Calculated properties

Bi3TiTaO9 (#4)
functional: r2SCAN shifted to the HSE06 gap
photon energy hν at the 1 per micron onset of direct absorption: 4.30 eV
calculated energy difference ΔE (absorption onset minus band gap): 0.22 eV
photon energy hν at the 10 per micron onset of direct absorption: 4.92 eV
direct absorption coefficient at 589 nm: 0.00 per μm
photovoltaic efficiency limit of a 0.5 μm film from direct optical transitions: 0.0 %

AcV3(BO3)4 (#146)
functional: r2SCAN+U shifted to the HSE06 gap
photon energy hν at the 1 per micron onset of direct absorption: 3.11 eV
calculated energy difference ΔE (absorption onset minus band gap): 0.09 eV
photon energy hν at the 10 per micron onset of direct absorption: 3.49 eV
direct absorption coefficient at 589 nm: 0.00 per μm
photovoltaic efficiency limit of a 0.5 μm film from direct optical transitions: 2.9 %

Ba2Pb(AsO4)2 (#166)
functional: r2SCAN shifted to the HSE06 gap + spin-orbit coupling
photon energy hν at the 1 per micron onset of direct absorption: 5.11 eV
calculated energy difference ΔE (absorption onset minus band gap): 0.22 eV
photon energy hν at the 10 per micron onset of direct absorption: 5.11 eV
direct absorption coefficient at 589 nm: 0.00 per μm
photovoltaic efficiency limit of a 0.5 μm film from direct optical transitions: 0.0 %

C8H16Br2CuN8O2 (#14)
functional: r2SCAN+rVV10 shifted to the HSE06 gap
photon energy hν at the 1 per micron onset of direct absorption: 3.17 eV
calculated energy difference ΔE (absorption onset minus band gap): 0.19 eV
photon energy hν at the 10 per micron onset of direct absorption: 4.29 eV
direct absorption coefficient at 589 nm: 0.00 per μm
photovoltaic efficiency limit of a 0.5 μm film from direct optical transitions: 2.3 %

C2H12N6O8S2Zn (I-42d)
functional: r2SCAN+rVV10 shifted to the HSE06 gap
photon energy hν at the 1 per micron onset of direct absorption: 7.24 eV
calculated energy difference ΔE (absorption onset minus band gap): 0.70 eV
photon energy hν at the 10 per micron onset of direct absorption: 7.47 eV
direct absorption coefficient at 589 nm: 0.00 per μm
photovoltaic efficiency limit of a 0.5 μm film from direct optical transitions: 0.0 %

Ba3SrCo4O12 (#25)
functional: r2SCAN+U shifted to the HSE06 gap
photon energy hν at the 1 per micron onset of direct absorption: 2.94 eV
calculated energy difference ΔE (absorption onset minus band gap): 0.14 eV
photon energy hν at the 10 per micron onset of direct absorption: 3.13 eV
direct absorption coefficient at 589 nm: 0.00 per μm
photovoltaic efficiency limit of a 0.5 μm film from direct optical transitions: 5.2 %

C20H22N4O6S2 (P-1)
functional: r2SCAN+rVV10 shifted to the HSE06 gap
photon energy hν at the 1 per micron onset of direct absorption: 3.13 eV
calculated energy difference ΔE (absorption onset minus band gap): 0.01 eV
photon energy hν at the 10 per micron onset of direct absorption: 4.24 eV
direct absorption coefficient at 589 nm: 0.00 per μm
photovoltaic efficiency limit of a 0.5 μm film from direct optical transitions: 0.9 %

Sr2ZrTiO6 (#99)
functional: r2SCAN shifted to the HSE06 gap
photon energy hν at the 1 per micron onset of direct absorption: 4.07 eV
calculated energy difference ΔE (absorption onset minus band gap): 0.61 eV
photon energy hν at the 10 per micron onset of direct absorption: 4.96 eV
direct absorption coefficient at 589 nm: 0.00 per μm
photovoltaic efficiency limit of a 0.5 μm film from direct optical transitions: 0.0 %

K3Na3MnBr8 (#166)
functional: r2SCAN+U+rVV10 shifted to the HSE06 gap
photon energy hν at the 1 per micron onset of direct absorption: 5.43 eV
calculated energy difference ΔE (absorption onset minus band gap): 0.64 eV
photon energy hν at the 10 per micron onset of direct absorption: 5.84 eV
direct absorption coefficient at 589 nm: 0.00 per μm
photovoltaic efficiency limit of a 0.5 μm film from direct optical transitions: 0.0 %

LiCaMnH8 (I-4)
functional: r2SCAN shifted to the HSE06 gap
photon energy hν at the 1 per micron onset of direct absorption: 4.05 eV
calculated energy difference ΔE (absorption onset minus band gap): 0.43 eV
photon energy hν at the 10 per micron onset of direct absorption: 5.88 eV
direct absorption coefficient at 589 nm: 0.00 per μm
photovoltaic efficiency limit of a 0.5 μm film from direct optical transitions: 0.0 %

C13H14BrNO3S (#2)
functional: r2SCAN+rVV10 shifted to the HSE06 gap
photon energy hν at the 1 per micron onset of direct absorption: 5.00 eV
calculated energy difference ΔE (absorption onset minus band gap): 0.03 eV
photon energy hν at the 10 per micron onset of direct absorption: 5.13 eV
direct absorption coefficient at 589 nm: 0.00 per μm
photovoltaic efficiency limit of a 0.5 μm film from direct optical transitions: 0.0 %

NaTl2InBr6 (#148)
functional: r2SCAN+rVV10 shifted to the HSE06 gap
photon energy hν at the 1 per micron onset of direct absorption: 3.58 eV
calculated energy difference ΔE (absorption onset minus band gap): 0.28 eV
photon energy hν at the 10 per micron onset of direct absorption: 4.20 eV
direct absorption coefficient at 589 nm: 0.00 per μm
photovoltaic efficiency limit of a 0.5 μm film from direct optical transitions: 0.9 %

C13H13BrN2O2 (#4)
functional: r2SCAN+rVV10 shifted to the HSE06 gap
photon energy hν at the 1 per micron onset of direct absorption: 4.81 eV
calculated energy difference ΔE (absorption onset minus band gap): 0.13 eV
photon energy hν at the 10 per micron onset of direct absorption: 5.10 eV
direct absorption coefficient at 589 nm: 0.00 per μm
photovoltaic efficiency limit of a 0.5 μm film from direct optical transitions: 0.0 %

Na3Cr3VO8 (C2)
functional: r2SCAN+U shifted to the HSE06 gap
photon energy hν at the 1 per micron onset of direct absorption: 3.46 eV
calculated energy difference ΔE (absorption onset minus band gap): 0.61 eV
photon energy hν at the 10 per micron onset of direct absorption: 4.85 eV
direct absorption coefficient at 589 nm: 0.00 per μm
photovoltaic efficiency limit of a 0.5 μm film from direct optical transitions: 1.8 %

C7H14N4O5S (#1)
functional: r2SCAN+rVV10 shifted to the HSE06 gap
photon energy hν at the 1 per micron onset of direct absorption: 5.04 eV
calculated energy difference ΔE (absorption onset minus band gap): 0.18 eV
photon energy hν at the 10 per micron onset of direct absorption: 5.09 eV
direct absorption coefficient at 589 nm: 0.00 per μm
photovoltaic efficiency limit of a 0.5 μm film from direct optical transitions: 0.0 %

KSnO2 (#2)
functional: r2SCAN shifted to the HSE06 gap
photon energy hν at the 1 per micron onset of direct absorption: 3.82 eV
calculated energy difference ΔE (absorption onset minus band gap): 0.21 eV
photon energy hν at the 10 per micron onset of direct absorption: 3.96 eV
direct absorption coefficient at 589 nm: 0.00 per μm
photovoltaic efficiency limit of a 0.5 μm film from direct optical transitions: 0.2 %

Ba4PbS5 (#79)
functional: r2SCAN+rVV10 shifted to the HSE06 gap
photon energy hν at the 1 per micron onset of direct absorption: 3.47 eV
calculated energy difference ΔE (absorption onset minus band gap): 0.44 eV
photon energy hν at the 10 per micron onset of direct absorption: 3.56 eV
direct absorption coefficient at 589 nm: 0.00 per μm
photovoltaic efficiency limit of a 0.5 μm film from direct optical transitions: 1.4 %

Ba2CmTaO6 (R-3)
functional: r2SCAN shifted to the HSE06 gap
photon energy hν at the 1 per micron onset of direct absorption: 4.52 eV
calculated energy difference ΔE (absorption onset minus band gap): 0.05 eV
photon energy hν at the 10 per micron onset of direct absorption: 4.64 eV
direct absorption coefficient at 589 nm: 0.00 per μm
photovoltaic efficiency limit of a 0.5 μm film from direct optical transitions: 0.0 %

C16H12Cl2O2 (P-1)
functional: r2SCAN+rVV10 shifted to the HSE06 gap
photon energy hν at the 1 per micron onset of direct absorption: 3.96 eV
calculated energy difference ΔE (absorption onset minus band gap): 0.06 eV
photon energy hν at the 10 per micron onset of direct absorption: 4.53 eV
direct absorption coefficient at 589 nm: 0.00 per μm
photovoltaic efficiency limit of a 0.5 μm film from direct optical transitions: 0.0 %

La2CoSnO6 (#14)
functional: r2SCAN+U shifted to the HSE06 gap
photon energy hν at the 1 per micron onset of direct absorption: 4.75 eV
calculated energy difference ΔE (absorption onset minus band gap): 0.44 eV
photon energy hν at the 10 per micron onset of direct absorption: 5.55 eV
direct absorption coefficient at 589 nm: 0.00 per μm
photovoltaic efficiency limit of a 0.5 μm film from direct optical transitions: 0.0 %

CdInICl2 (#11)
functional: r2SCAN+rVV10 shifted to the HSE06 gap
photon energy hν at the 1 per micron onset of direct absorption: 3.09 eV
calculated energy difference ΔE (absorption onset minus band gap): 0.27 eV
photon energy hν at the 10 per micron onset of direct absorption: 3.49 eV
direct absorption coefficient at 589 nm: 0.00 per μm
photovoltaic efficiency limit of a 0.5 μm film from direct optical transitions: 3.1 %

C15H20Cl2NRh (#11)
functional: r2SCAN+rVV10 shifted to the HSE06 gap
photon energy hν at the 1 per micron onset of direct absorption: 3.78 eV
calculated energy difference ΔE (absorption onset minus band gap): 0.01 eV
photon energy hν at the 10 per micron onset of direct absorption: 3.99 eV
direct absorption coefficient at 589 nm: 0.00 per μm
photovoltaic efficiency limit of a 0.5 μm film from direct optical transitions: 0.3 %

Rb3PrNd2S6 (#12)
functional: r2SCAN+rVV10 shifted to the HSE06 gap
remark: 4f levels left out
photon energy hν at the 1 per micron onset of direct absorption: 3.56 eV
calculated energy difference ΔE (absorption onset minus band gap): 0.44 eV
photon energy hν at the 10 per micron onset of direct absorption: 3.67 eV
direct absorption coefficient at 589 nm: 0.00 per μm
photovoltaic efficiency limit of a 0.5 μm film from direct optical transitions: 0.9 %

MgGeB2O6 (C2/c)
functional: r2SCAN shifted to the HSE06 gap
photon energy hν at the 1 per micron onset of direct absorption: 6.60 eV
calculated energy difference ΔE (absorption onset minus band gap): 0.88 eV
photon energy hν at the 10 per micron onset of direct absorption: 7.47 eV
direct absorption coefficient at 589 nm: 0.00 per μm
photovoltaic efficiency limit of a 0.5 μm film from direct optical transitions: 0.0 %